compound	theory	remark	dissociation energy at 0 K [eV]
dissociation of IrI(CO)⁺ into IrI⁺ and CO in the gas phase	ωB97M-V//ωB97X-D3(BJ)	not checked against measurements	2.12
the gas-phase dissociation GeH2Ph⁻ → GeHPh + H⁻	ωB97M-V//ωB97X-D3(BJ)	not checked against measurements	3.21
gas-phase dissociation AlCl2(NHMe)⁺ → AlCl2 + NHMe⁺ (rearranged)	ωB97M-V//ωB97X-D3(BJ)	not checked against measurements	1.28
S⁻ + WCl4 dissociation channel of isolated WSCl4⁻	ωB97M-V//ωB97X-D3(BJ)	not checked against measurements; unsure, as CCSD(T) disagrees	5.21